DFT results

Formula; Space group; Functional; Result
monoclinic K2ZnZr2F12·6H2O; No. 14; r2SCAN; "electron density of states mass 21 m_e; effective density of conduction states at 300 K 2.4e+21 per cm³; distance to the next conduction band 0.00 eV; hole mass 17 m_e; hole density of states mass 15 m_e; effective density of valence states at 300 K 1.5e+21 per cm³"
triclinic K1 Mn1 O4 P1; No. 2; r2SCAN+U; "electron density of states mass 0.53 m_e; effective density of conduction states at 300 K 9.7e+18 per cm³; distance to the next conduction band of its spin 1.26 eV; hole mass 20 m_e; hole density of states mass 11 m_e; effective density of valence states at 300 K 9.2e+20 per cm³"
rhombohedral Br6 Cs1 Sb1 Tl2; No. 146; r2SCAN+rVV10; "electron density of states mass 5.7 m_e; effective density of conduction states at 300 K 3.4e+20 per cm³; distance to the next conduction band 0.10 eV; hole mass 3.2 m_e; hole density of states mass 3.5 m_e; effective density of valence states at 300 K 1.6e+20 per cm³"
monoclinic Ni2 O7 V2; No. 14; r2SCAN+U; "electron density of states mass 7.0 m_e; effective density of conduction states at 300 K 4.7e+20 per cm³; distance to the next conduction band of its spin 0.00 eV; hole mass 6.9 m_e; hole density of states mass 6.1 m_e; effective density of valence states at 300 K 3.7e+20 per cm³"
rhombohedral Nd2(C3H2O6)3·6H2O; No. 155; r2SCAN+rVV10; "electron density of states mass 24 m_e; effective density of conduction states at 300 K 2.9e+21 per cm³; distance to the next conduction band 0.00 eV; hole mass 3.8 m_e; hole density of states mass 5.4 m_e; effective density of valence states at 300 K 3.1e+20 per cm³"
trigonal F9 Mn1 Tl3 V2; No. 164; r2SCAN+U; "electron density of states mass 0.75 m_e; effective density of conduction states at 300 K 1.6e+19 per cm³; distance to the next conduction band of its spin 1.07 eV; distance to the conduction bottom of the other spin 0.04 eV; hole density of states mass 49 m_e; effective density of valence states at 300 K 8.6e+21 per cm³"
orthorhombic Pa1 Rb3 Te4; No. 65; r2SCAN+rVV10; "electron density of states mass 13 m_e; effective density of conduction states at 300 K 1.2e+21 per cm³; distance to the next conduction band 0.00 eV; hole mass 1.1 m_e; hole density of states mass 1.0 m_e; effective density of valence states at 300 K 2.6e+19 per cm³"
Cs2NaBi; P63/mmc; r2SCAN+rVV10; "electron density of states mass 0.15 m_e; effective density of conduction states at 300 K 1.5e+18 per cm³; distance to the next conduction band 1.41 eV; hole mass 2.8 m_e; hole density of states mass 7.7 m_e; effective density of valence states at 300 K 5.4e+20 per cm³"